Simulation summary

## W-Pt-Ni compound WPtNi in I4mm
vdW-DF-C09 results
remark: doubtful: it includes the strain energy of another functional's geometry
ΔHf: -0.17 eV/atom

## Sc₆MnZnN₂ (scandium manganese zinc nitride) in R32
MACE-MPA-0 (machine-learned potential) results
ΔHf: -0.84 eV/atom

## IrGeP in Pmn2₁
optB86b-vdW results
remark: doubtful: it includes the strain energy of another functional's geometry
ΔHf: -0.49 eV/atom

## Y-Pd-Al compound Y₃PdAl₅ in P-62m
MACE-MPA-0 (machine-learned potential) results
ΔHf: -0.65 eV/atom

## ScCa₂SbO₆ in Fm-3m
r2SCAN meta-GGA results
ΔHf: -2.89 eV/atom

## Zn-Al compound ZnAl in P4/mmm
rev-vdW-DF2 results
remark: doubtful: it includes the strain energy of another functional's geometry
ΔHf: 0.04 eV/atom

## Co3PdNi in R3m
r2SCAN-L results
remark: doubtful: it includes the strain energy of another functional's geometry
ΔHf: 0.09 eV/atom

## La2SeS3 in Imm2
N12 results
ΔHf: -1.75 eV/atom

## Sc₂W₂C₃ (scandium tungsten carbide) in C2/m
MACE-MPA-0 (machine-learned potential) results
ΔHf: -0.46 eV/atom

## Hf-Ta-Fe-Ga compound HfTaFe₂Ga₁₀ in I4/mmm
DFT (PBEsol) results
ΔHf: -0.26 eV/atom

## Sn₃PtIr₂Ru₃Ti₃ in Imm2
r2SCAN+D3(BJ)-ATM results
ΔHf: -0.64 eV/atom

## Pd-Ag-Au-Zn compound Pd₂AgAuZn in Cmcm
DFT (PBEsol) results
ΔHf: -0.31 eV/atom

## TaNb3Ni4Si4 in Pm
SevenNet-l3i5 (machine-learned potential) results
ΔHf: -0.74 eV/atom

## Pd-Au-In compound PdAu₁₂In₆ in R-3
DFT (PBEsol) results
ΔHf: -0.13 eV/atom

## GeSe in R-3m
TPSS results
remark: doubtful: it includes the strain energy of another functional's geometry
ΔHf: -0.28 eV/atom
measured: GeSe (Pnma): formation enthalpy -50.3 kJ/mol (298.15 K)

## W-Pt compound WPt₃ in P6₃/mmc
LAK results
remark: doubtful: it includes the strain energy of another functional's geometry
ΔHf: -0.17 eV/atom

## V₂Te₃ (vanadium telluride) in C2/m, sheet, 1 ML
rVV10 results
ΔHf: -0.14 eV/atom

## Pd-Ag compound PdAg₂ in Pnma
HSE06 hybrid DFT results
remark: doubtful: it includes the strain energy of another functional's geometry
ΔHf: -0.06 eV/atom

## SnMg₄Se₂STe₂ in Pm
SevenNet-0 (machine-learned potential) results
ΔHf: -0.91 eV/atom

## CdRbGeAs₂ in P-1
r2SCAN+SOC results
remark: doubtful: it includes the strain energy of another functional's geometry
ΔHf: -0.41 eV/atom

## Yb-Ni-Sn compound YbNi₂Sn in Pm-3m
DFT (PBEsol) results
ΔHf: -0.26 eV/atom

## TaSiTe in P4/nmm, sheet, 1 ML
r2SCAN+D3(BJ) results
ΔHf: -0.37 eV/atom

## PdRb₂F₃Cl in Amm2
vdW-DF3-opt1 results
remark: doubtful: it includes the strain energy of another functional's geometry
ΔHf: -2.08 eV/atom

## ordered Ba₀.₅Sr₀.₅O in Cmmm
r2SCAN+D4 results
ΔHf: -2.79 eV/atom

## Ir-Pd-Sn compound Ir₂PdSn₄ in R-3m
MS-PBEl results
remark: doubtful: it includes the strain energy of another functional's geometry
ΔHf: -0.34 eV/atom

## T-NbYO₄
DFT (PBEsol) results
ΔHf: -3.27 eV/atom

## BaSeP₂O₈ in C2/m
r2SCAN meta-GGA results
ΔHf: -2.18 eV/atom

## SrRb₂Se₂O₈ in R-3m
HSE06 hybrid DFT results
ΔHf: -1.60 eV/atom

## Au₂Ag₂As₃PO₈ in Pm
OFR2 results
remark: doubtful: it includes the strain energy of another functional's geometry
ΔHf: -0.75 eV/atom

## Co-Ga-Al compound Co₃GaAl₃ in R-3m
r2SCAN meta-GGA results
ΔHf: -0.39 eV/atom

## YLu₅Al₂N₂ (yttrium lutetium aluminum nitride) in I4/mmm
MACE-MPA-0 (machine-learned potential) results
ΔHf: -0.99 eV/atom

## Ti₃Cu₄Si₄ (titanium copper silicide) in Immm
SOGGA11 results
remark: doubtful: it includes the strain energy of another functional's geometry
ΔHf: -0.33 eV/atom